First-principles data

K2ZnBr4 (space group P21/m, no. 11) was studied in r²SCAN+rVV10, where its elastic constant (C11) equals 23.1 GPa, its elastic constant (C12) equals 7.9 GPa, its elastic constant (C13) equals 12.3 GPa, its elastic constant (C22) equals 24.7 GPa, its elastic constant (C23) equals 7.2 GPa and its elastic constant (C33) equals 27.8 GPa. Ti3Rh2Zn (space group P4/mmm, no. 123) was studied in DFT (r2SCAN), where its mean Bader charge (Ti) equals 1.35 e, its mean Bader charge (Rh) equals -1.55 e and its mean Bader charge (Zn) equals -0.96 e.